Computed values

According to DFT (PBEsol), cubic perovskite RbPdF3 has an energy needed to transfer an electron from one ion to another, normalized by its orbitals' broadening from hopping of 2.14.